Formula & Method & Remark & Calculated optical band gap (Tauc) [eV] & n at 633 nm \\
\hline
a-HfO₂–MgO–Y₂O₃ (73.8 mol% HfO₂, 23.6 mol% MgO, 2.6 mol% Y₂O₃) & r²SCAN with HSE06's shift & a learned potential made the glass & 5.52 & 2.013 \\
amorphous Al55Si45 oxynitride with 42% N & r²SCAN with HSE06's shift & a learned potential made the glass & 5.05 & 1.815 \\